Calculated properties

When MoMn5Ir2 (space group Amm2) (ε_biax = +1.6% in the (010) plane) is calculated with BLYP, the theoretical band gap is 0.00 eV.
When CdGeO2 (space group P4mm) (at p = 1 GPa) is calculated with rev-vdW-DF2 (remark: doubtful: it relaxed to a cell whose proportions differ from the given one's by over 8%), the volume is 13.9 Å³/atom.
We ran r²SCAN+D4 on Bi2Te (space group P-3m1) and found that its volume is 34.7 Å³/atom.
We ran PBE+D3(BJ) on BiSb5Te9 (space group Cm) and found that its lattice constant a is 22.31 Å, its lattice constant b is 4.290 Å, its lattice constant c is 11.14 Å, its density is 6.835 g/cm³, its mean distance to the nearest neighbour is 3.035 Å and its β of the conventional cell is 116.4 °.
When Cd2Zn2S3Se (space group P3m1) is calculated with r²SCAN (remark: without LO-TO splitting), the highest zone-center phonon is 329 cm-1.
When RhNi2Cu2Al5 (space group Cm) (+1.5% shear strain between [001] and [010]) is calculated with PBEsol, the density of states within about 0.2 eV of the Fermi level is 0.360 states/eV per atom, the energy relative to the unstrained cell is 0.646 meV/atom and the shear stress is 1.011 GPa.
When Tl2RbBiI6 (space group Fm-3m) is calculated with PBEsol, the electron effective mass is 0.59 m_e.
When a two-dimensional (2D) nanosheet of platinum(IV) sulfide (PtS2) is calculated with PBEsol, the lattice constant a is 3.534 Å, the mean distance to the nearest neighbour is 2.378 Å and the height between the outermost atoms is 2.442 Å.